First-principles data

amorphous InZnO_x (In/Zn = 5/1), O atom (bonded to 3 In; 3.60 Å from the defect) at an O vacancy (charge +2; the missing O was bonded to 4 In; nearest metals In at 2.3 Å, In at 2.7 Å, In at 2.7 Å, In at 2.9 Å and In at 3.5 Å)
functional: r²SCAN
remark: not checked against measurements; a learned potential made the glass; includes a lasting rearrangement of the glass; without the cell's charged background, about 0.2 eV higher per unit of positive charge; with the core hole its sign may differ
initial-state O 1s core-level shift (CLS) from the mean O binding energy in the defect-free film: -0.27 eV
O 1s BE shift (initial state only, same atom, defective minus pristine): -0.05 eV

clean monoclinic HfO<sub>2</sub>(-111) surface, surface Hf atom (bonded to 6 O, and to O of the adsorbate; 0.8 Å below the adsorbate-free surface's top heavy atom) beside adsorbed atomic O, adsorbed at an areal density of 0.76/nm²
functional: PBEsol ΔSCF on r²SCAN+rVV10 geometries
remark: its lab check passed, but had no case like this; less sure for a transition metal in a compound
hafnium 4f7/2 core-electron binding energy shift (ΔCEBE) from the same level in the substrate: -0.08 eV